First-principles data

Q: What does DFT (r2SCAN) give for a free-standing 1.07 nm thick (100) film of Cu (Fm-3m) (6 atomic layers, with 7.8 H atoms/nm² adsorbed in an ordered layer on the top face)?
A: The Fermi-level DOS normalized per conductor atom is 0.277 states/(eV atom).

Task: estimate the DFT (r2SCAN) result for single hydrogen atom at an oxygen vacancy site in amorphous In-Ga-Zn oxide, cation ratio In:Ga:Zn = 1:2:1 (charge: 0, H–Ga bond: 1.58 Å, nearest O to H: 2.45 Å) (remark: a learned potential made the glass).
Answer: net atomic charge of H from Bader analysis -0.42 e

Q: What does DFT (r2SCAN) give for an In atom (bonded to 5 O and 1 H; to 5 O without the defect; 1.96 Å from the defect) at interstitial H (charge -1; as H on metal; nearest metals In at 1.9 Å, In at 2.0 Å, Zn at 3.1 Å, Zn at 3.3 Å and Zn at 3.5 Å) in amorphous In-Ga-Zn-O (In:Ga:Zn = 2:1:2) (remark: such values missed their lab check, which had only other elements; a learned potential made the glass; usually not the lowest form at this charge; includes a lasting rearrangement of the glass)?
A: The nuclear quadrupole interaction constant C_Q(¹¹⁵In) is 187 MHz and the asymmetry parameter η of the electric field gradient tensor is 0.64.

Task: estimate the harmonic transition-state theory on RPBE//rev-vdW-DF2 result for *NH$_{3}$ + *Cl → *NH$_{2}$ + *HCl on Ir(111).
Answer: log10 of the forward rate constant in s⁻¹ at 200 °C, per site at unit coverages -5.6, log10 of the forward rate constant in s⁻¹ at 300 °C, per site at unit coverages -2.5, log10 of the forward rate constant in s⁻¹ at 400 °C, per site at unit coverages -0.3 and log10 of the reverse rate coefficient in s⁻¹ per surface site at 300 °C, for unit coverages of the reacting species 8.1